Crystal	Space group	Method	Result
BaAuF	P4/nmm	hybrid DFT (HSE06)	net spin moment 0.00 Bohr magnetons per atom
RbAcV2O6	P4/mmm	r2SCAN+U	formation energy from the elements -2.72 eV per atom